{"formula": "missing O atom with S added, near the boundary of amorphous SiO2 on amorphous InGaZnO4 (model 2)", "case": "depth in a-InGaZnO4 = 1.3 Å, relative to interface 2", "xc": "r2SCAN meta-GGA", "remark": "one site in one model; not checked against measurements", "binding energy of S relative to a free S atom (positive if bound), charge state 0 before and after binding [eV]": 4.26}
{"formula": "near-interfacial V_O defect with one S atom added, a-Al2O3 on a-InGaZnO4", "case": "depth in a-Al2O3 = 2.0 Å, relative to interface 1", "xc": "r2SCAN meta-GGA", "remark": "one site in one model; not checked against measurements", "binding energy of S relative to a free S atom (positive if bound), charge state +1 before and after binding [eV]": 3.24, "binding energy of S relative to a free S atom (positive if bound), charge state 0 before and after binding [eV]": 4.37}
{"formula": "near-interfacial V_O defect with one S atom added, a-HfO2 on a-InGaZn4O7", "case": "depth in a-HfO2 = 0.2 Å, relative to interface 1", "xc": "HISS", "remark": "one site in one model; the defect moves or rebonds away from this site; a lower structure may be missing; includes a wider rearrangement of the stack; not checked against measurements", "binding energy of S relative to a free S atom (positive if bound), charge state +2 before and after binding [eV]": 0.71, "binding energy of S relative to a free S atom (positive if bound), Fermi level at the VBM of amorphous InGaZn4O7 [eV]": 6.83, "dissociation energy for release of a free S atom, EF at midgap of a-InGaZn4O7 [eV]": 3.44}
{"formula": "an O vacancy with added S near the interface of amorphous Al2O3 on amorphous InGaZn4O7", "case": "0.2 Å into the amorphous Al2O3 from interface 1", "xc": "HISS", "remark": "one site in one model; a nearby site is lower; a lower state of another sort isn't counted; a lower structure may be missing; not checked against measurements", "binding energy of S relative to a free S atom (positive if bound), charge state +2 before and after binding [eV]": 2.43, "dissociation energy for release of a free S atom, EF at midgap of a-InGaZn4O7 [eV]": 2.43}
{"formula": "a regular Si-Si bond with added S near the interface of SiO2 on Si(001) (model 2)", "case": "1.9 Å into the Si from interface 1", "xc": "HISS", "remark": "one site in one model; not checked against measurements", "binding energy of S relative to a free S atom (positive if bound), charge state +2 before and after binding [eV]": 4.20, "binding energy of S relative to a free S atom (positive if bound), charge state +1 before and after binding [eV]": 4.09}
{"formula": "near-interfacial V_O defect with one S atom added, a-Al2O3 on a-InGa3Zn2O8", "case": "depth in a-Al2O3 = 0.7 Å, relative to interface 1", "xc": "HISS", "remark": "one site in one model; not checked against measurements", "binding energy of S relative to a free S atom (positive if bound), charge state 0 before and after binding [eV]": 5.60}
{"formula": "near-interfacial V_O defect with one S atom added, a-Al2O3 on a-In3GaZn2O8", "case": "depth in a-Al2O3 = 0.4 Å, relative to interface 1", "xc": "r2SCAN meta-GGA", "remark": "one site in one model; a lower structure may be missing; the passivant doesn't stay bonded at the defect; its depth differs with its charge; not checked against measurements", "binding energy of S relative to a free S atom (positive if bound), Fermi level at the VBM of amorphous In3GaZn2O8 [eV]": 2.01}
{"formula": "Si4O5N2 on Si(001)", "case": "Si dangling bond (backed by three Si, a centre of the Pb family) with added S near the interface, 0.9 Å into the Si from interface 1", "xc": "HISS", "remark": "one site in one model; the site was built around H, so may be tight; a lower structure may be missing; a nearby site is lower; a lower state of another sort isn't counted; not checked against measurements", "binding energy of S relative to a free S atom (positive if bound), charge state -1 before and after binding [eV]": 3.13, "binding energy relative to an isolated S atom with the Fermi level at the Si conduction band minimum (positive = bound) [eV]": 3.11}